Computed values

Within r2SCAN+rVV10, a t-Hf0.5Zr0.5O2 (101) slab in vacuum (P42/nmc, 5 cation layers) (indexed on a 3.6 × 3.6 × 5.2 Å cell, Hf and Zr in alternate planes, with 2 H2O taken up on each face per 45 Å² cell) (remark: not checked against measurements; it may have no barrier to the lower form; only metastable) is found to have an in-plane surface stress τ in the direction of the 7.16 Å cell vector (positive in tension) of 2.79 N/m, a surface stress σ_s perpendicular to the 7.16 Å cell vector (negative if compressive) of 3.58 N/m and a magnitude of the surface shear stress along the 7.16 Å cell edge of 0.26 N/m.